CuPtScSn (F-43m) by HSE06 → lowest optical phonon frequency at Γ (imaginary shown as negative) 84.36 1/cm
BaPtZr (P4/nmm) by mBEEF → volume per atom 28.5 A^3/atom
B2GeMgN4 (I-42m) by TM → volume per atom 8.5 A^3/atom
ordered Si0.5Ge2.5Sb4 (Cc) by r2SCAN+D3(BJ)-ATM → formation energy per atom 0.25 eV per atom